Calculated properties

We ran r2SCAN on orthorhombic ScGa₂AlN₄ (space group Amm2) (uniaxial strain ∥ [100]: +0.75%) and found that its total energy per atom referenced to zero strain is 0.455 meV per atom and its axial stress under uniaxial loading (tensile positive) is 1.828 GPa.